Simulation summary

- rhombohedral Y3ScO6 (yttrium scandium oxide) (R3), +1% biaxial (10-10) strain at constant perpendicular cell length: LDA (remark: doubtful) directionally averaged hole effective mass (harmonic mean) 2.788 m0
- monoclinic ZrTi3O8 (zirconium titanium oxide) (P2), +1.6% uniaxial strain parallel to [001]: PBEsol+U directionally averaged hole effective mass (harmonic mean) 2.029 m0
- monoclinic Pb4SSe2Te (C2/m), uniaxial strain ∥ [010]: +2%, transverse dimensions constant: PBE directionally averaged hole effective mass (harmonic mean) 0.125 m0, total energy per atom referenced to zero strain 2.977 meV atom⁻¹, σ (uniaxial, tension positive) 1.522 GPa
- Sc2Se2Te, 2D form, biaxially strained in plane by +1.2%: PBEsol directionally averaged hole effective mass (harmonic mean) 0.177 m0, total energy per atom referenced to zero strain 1.942 meV atom⁻¹, avg. in-plane σ_2D (tension > 0) 1.154 N/m